Simulation summary

* S on the Ti site at the (113) twin boundary in C54 TiSi₂, one solute atom per 0.72 nm², with a the shortest axis and c the longest: GGA-PBEsol (remark: not checked against measurements; the solute relaxes over 1 Å off that site) segregation energy at the most stable site, relative to a substitutional site in bulk TiSi₂ (negative = favorable segregation) -2.24 eV
* ligand exchange [Hf(OH)₆]²⁻ + C₃H₄O₄ → [Hf(C₃H₂O₄)(OH)₄]²⁻ + 2 H₂O in water, ligand, in any protonation state: malonate: ωB97M-V/SMD//B3LYP-D4 with 12 explicit outer waters plus a DLPNO-CCSD(T) correction found without them (remark: not checked against measurements, and ωB97M-V/SMD's mean absolute error on binding constants is 1.8 log units; a structure keeps a stray imaginary mode) decimal logarithm of the equilibrium constant K at 25 °C 15.6
* Al₂Ti [Cmmm], 0.2 at.% excess Ti, with the a axis shorter than b: r²SCAN + transition-state theory with r²SCAN vibrations (remark: this method missed its lab check on diffusion in compounds; a lower path may exist) Ea(Al, ∥ c, 300 °C) for net transport, non-tracer 2.53 eV, log₁₀ of the c-axis Al diffusivity for net mass transport (not the tracer diffusivity) in cm²/s at 100 °C -36.6, log₁₀ of the c-axis Al diffusivity for net mass transport (not the tracer diffusivity) in cm²/s at 300 °C -24.7, log₁₀ of the c-axis Al diffusivity for net mass transport (not the tracer diffusivity) in cm²/s at 400 °C -21.4, pre-exponential factor of the net-transport (non-tracer) diffusion coefficient of Al along the c axis 0.004 cm²/s, activation volume of the non-tracer, net-transport diffusivity of Al in the [001] direction 0.85 atomic volumes
* Cu2O(100) with 5.6 bridging OH per nm² (a model of copper's native oxide), reaction [C2H3O2]* + Ru(EtCp)2 → EtCp* + [C2H3O2]Ru(EtCp)* (Ru(EtCp)2 = bis(ethylcyclopentadienyl)ruthenium) at a full inhibitor layer of acetic acid (bound by AcOH + OH* → C2H3O2* + H2O; 5.6 per nm²), less one molecule per cell,, 1.43 nm² cell, gas at 10 Pa: transition-state theory on rev-vdW-DF2//r²SCAN+rVV10 (remark: not checked against measurements; from a constrained structure, not a true saddle; the constraint may raise the top; the product can fall back, so it assumes a further step that takes 1 s; with estimated vibrations) log10 of the net turnover frequency in s⁻¹ at 150 °C, neglecting competing reactions -43.4, log10 of the net turnover frequency in s⁻¹ at 250 °C, neglecting competing reactions -37.9, log10 of the net turnover frequency in s⁻¹ at 350 °C, neglecting competing reactions -34.1
* the Σ33 (225)[1-10] symmetric tilt grain boundary in fcc Ag: r²SCAN + Landauer transport (remark: this method missed its lab check; may include another fault beside the boundary; a lower structure may exist; may depend on the cell's size; the boundary changed form in its last relaxation) resistance-area product 0.0921 fΩ m², average electron reflection coefficient 7.43 %, conductance per area from the Landauer formula 0.8059 ×10¹⁵ S/m²
* dissociation of adsorbed H₂ into 2 H adatoms on Si-terminated tetragonal MoSi₂(112) at an initial H coverage of 9.7 nm⁻², 1.24 nm² cell: r²SCAN+rVV10//rev-vdW-DF2 (remark: the same calculation in rev-vdW-DF2 missed its lab check on clean surfaces' barriers; the barrier may be too high, as the path starts above the reactants' lowest state; the surface itself rearranges; the layer rearranges into a higher form than its reference, and a lower one may exist; DFT didn't follow the whole path; it binds differently on the clean surface) ΔΔE_TS (covered − clean, each vs. gas phase) 0.69 eV
* amorphous InGaZnO_x (In/Ga/Zn molar ratio 5/1/3), In atom (with a share of the trapped electrons; neighbours O at 2.10, 2.11, 2.28 and 2.30 Å; nearest metal In at 2.80 Å; 2.7 Å from the defect) at interstitial H (charge -1; as a hydroxyl; nearest metals Ga at 2.4 Å, Ga at 2.6 Å, Zn at 2.6 Å, In at 2.7 Å and In at 2.8 Å): r²SCAN (remark: a learned potential made the glass; it may ionize in a larger cell; metals trap two of the electrons, and in HSE06 such forms are almost never as stable as charge +1; includes a lasting rearrangement of the glass) excess s-electron population in the atomic sphere over that of the same atom in the absence of the defect 0.16
* amorphous Al₂O₃ film surface with an areal OH density of 7.2/nm², reaction O-[C3H7Cl2Si]* + MoCl5 → O-MoCl4* + [C3H7Cl2Si]Cl at a full inhibitor layer of trichloro(propyl)silane (bound by Si(nPr)Cl3 + H* → SiC3H7Cl2* + HCl; 2.7 per nm²), 1.11 nm² cell: rev-vdW-DF2//r²SCAN+rVV10 (remark: not checked against measurements; one patch of a glass that a learned potential made; the slab has a lower form) transition-state level, with the zero of energy at the separated reactants 0.90 eV, activation barrier from the adsorbed state 1.61 eV, reaction energy to the adsorbed products, relative to the separated reactants -0.04 eV, ΔE_rxn (separated reactants → separated products) -0.03 eV
* wurtzite-type GaN with zinc substituted on 12.5% and tin on 12.5% of the cation sites, stress-free, one quasi-random Ga36Zn6Sn6N48 cell: DFT-LDA (remark: not checked against measurements) unit-cell edge length a 3.202 Å, lattice parameter c 5.208 Å
* amorphous InGaZnO_x (In/Ga/Zn molar ratio 3/1/1), Ga atom (bonded to 5 O at 1.88 to 2.01 Å), defect-free, quenched sample 3: HSE06 on r²SCAN geometries (remark: such values missed their lab check; a learned potential made the glass) ⁷¹Ga NMR quadrupolar coupling parameter C_Q -11.8 MHz
* rearranged F-containing amorphous HfO₂ after replacement of 2.5 O/nm² with 2 F each, 1.20 nm² cell: RPBE//r²SCAN+rVV10 (remark: a rebuilt layer, which a real surface needn't reach; one patch of a glass that a learned potential made; the slab may be too thin) vacuum level offset between the modified and unmodified surfaces (modified minus unmodified), referenced to the bulk-like region of the slab 0.41 eV
* an isolated pair of neutral Sr and Tc atoms, lowest electronic state found, relative to the separate atoms: scalar-relativistic ωB97M-V (remark: not checked against measurements) pair interaction energy at an interatomic distance of 0.3 Å 9962.2 eV, pair interaction energy at an interatomic distance of 0.35 Å 6705.3 eV, pair interaction energy at an interatomic distance of 0.4 Å 4761.2 eV, pair interaction energy at an interatomic distance of 0.45 Å 3381.9 eV, pair interaction energy at an interatomic distance of 0.5 Å 2415.8 eV, pair interaction energy at an interatomic distance of 0.6 Å 1337.2 eV
* reaction Ru(EtCp)* → Ru* + (EtCp)* on Ru(10-15): r²SCAN+rVV10//rev-vdW-DF2 (remark: the same calculation in rev-vdW-DF2 missed its lab check) ETS − EIS, with the adsorbed reactant as initial state 1.12 eV
* interstitial O at the (101̄2) twin boundary in TaN with the WC structure, one solute atom per 0.69 nm²: RPBE (remark: not checked against measurements) E_seg at the most stable site, relative to a bulk TaN interstitial site (negative = bound) -3.02 eV
* aqueous [SiO2(C6H5O)(OH)]²⁻, tetrahedral, singlet, ligand bound by 1 phenolic O; ligand, in any protonation state: phenolate: B3LYP-D4/C-PCM with no outer waters O–H distance for the bond involving the most positive hydrogen atom 0.968 Å, zero point energy EZP 302.9 kJ mol⁻¹, silicon coordination number (CN) 4
* low-density a-InGaZnO₄ (ρ = 4.75 g/cm³), O atom (bonded to 3 In and 1 Zn; 3.76 Å from the defect) at an O vacancy (charge +2; the missing O was bonded to 1 In and 2 Ga; nearest metals Ga at 1.9 Å, Ga at 2.0 Å, In at 2.4 Å, Ga at 3.3 Å and Ga at 3.5 Å): LAK on r²SCAN geometries (remark: such values missed their lab check; a learned potential made the glass) ¹⁷O C_Q 2.69 MHz